Simulation summary

amorphous In-Ga-Zn-O (In:Ga:Zn = 1:2:1), O atom (neighbours Ga at 1.89 Å (which has 4 O), In at 2.22 Å (5 O), In at 2.23 Å (5 O), In at 2.44 Å (6 O); 1.75 Å from the defect) at an O vacancy (charge +2; the missing O was bonded to 2 In and 1 Ga; nearest metals Ga at 2.0 Å, In at 2.0 Å, In at 2.9 Å, In at 3.4 Å and Ga at 3.5 Å), broadening of 1 eV, energy axis shifted so the ZnO peak matches experiment by LAK with a full core hole on r2SCAN geometries (remark: not checked against measurements; a learned potential made the glass; includes a lasting rearrangement of the glass) -> cross section at the 1st of 3 maxima in the O K-edge NEXAFS spectrum 1.35 Mb, peak absorption cross section at the oxygen K edge (2nd peak out of 3) 0.58 Mb, O K-edge XAS peak height (absolute cross section, 3rd of 3 peaks) 0.50 Mb
bare Mo(110) surface, ordered monolayer of the carboxylic acid C5H10O2 (R-COOH → RCOO* + ½ H2, R = butyl), 4.77 molecules/nm², 1 per cell by rev-vdW-DF2 (remark: a carboxylate has bent over, and binds through its carbon too) -> number of gauche torsions along the tails, N$_{g}$ 0 per cell, average number of bonds anchoring the adsorbate to the surface 6 per molecule, mean bonding distance between oxygen in the molecule and molybdenum in the surface 2.17 Å, mean bonding distance between carbon in the molecule and molybdenum in the surface 2.45 Å
porous methylated silica glass (SiCOH) containing two CH3 groups per three Si (modeled by Si$_{27}$C$_{18}$O$_{45}$H$_{54}$), reaction Si-CH3 + NH3 → Si-NH2 + CH4 of one molecule with one Si-CH3 bond, attack on Si bonded to 3 O and 1 C, cleaving one typical 1.84 Å bond to C that carries 3 H and 1 Si, at 111°, 111° and 112° to that bond by r2SCAN+rVV10 (remark: barely checked against measurements; the glass is a bond-switching model; probably about 0.2 eV too low, to judge by coupled cluster on molecules) -> transition-state energy relative to the gas-phase molecule and pristine glass 2.23 eV, E$_{TS}$ − E(lowest state of the molecule beside the bond) 2.51 eV
amorphous In-Ga-Zn oxide (In:Ga:Zn = 1:3:2), O atom (neighbours Ga at 1.94 Å (which has 4 O), Ga at 1.94 Å (4 O), Zn at 2.11 Å (4 O), In at 2.24 Å (5 O); 3.72 Å from the defect) at an O vacancy (charge +2; the missing O was bonded to 2 In, 1 Ga and 1 Zn; nearest metals Ga at 2.1 Å, In at 2.3 Å, Zn at 2.5 Å, In at 2.7 Å and Ga at 3.6 Å) by r2SCAN ΔSCF (remark: not checked against measurements; a learned potential made the glass; includes a lasting rearrangement of the glass; without the cell's charged background, about 0.2 eV higher per unit of positive charge) -> O 1s BE shift vs. mean O BE of the defect-free film 0.82 eV
Zn-doped rocksalt Al$_{0.67}$Sc$_{0.33}$N with 18.8% cation substitution and charge-compensating vacancies on 6.25% of the nitrogen sites, stress-free, Al$_{23}$Sc$_{16}$Zn$_{9}$N$_{45}$ SQS supercell, one configuration by DFT-r2SCAN (remark: the same calculation in r2SCAN+rVV10 missed its lab check) -> ΔE vs. wurtzite (B4) 91.4 meV per formula unit
Ga(tBu)3 adsorbed on α-cristobalite SiO2(101) with 4.9 single silanols per nm², coverage 0.61 per nm², intact by r2SCAN+rVV10 -> shortest bond from adsorbate Ga to surface O 2.25 Å, largest change in d(Ga–C) from the free to the adsorbed molecule 0.017 Å
amorphous HfO2 with 6.7 OH per nm², C atom (bonded to 2 H and 2 C; one of 2 alike) of intact adsorbed BuOH, coverage 0.84 per nm² by HSE06 ΔSCF on r2SCAN+rVV10 geometries (remark: its lab check passed, but had no case like this; one small patch, and a learned potential made the glass) -> C 1s XPS binding energy referred to the vacuum level of the surface before adsorption and calibrated to a single measured peak 289.66 eV
the gas-phase dissociation nOctSH⁻ (in loosely held pieces) → CH3CH2CH2CH2CH2CH2CH2CH2S + H⁻, parent molecule: 1-octanethiol by ωB97M-V//ωB97X-D3(BJ) (remark: not checked against measurements; the ion is at best metastable) -> dissociation energy at 0 K 2.40 eV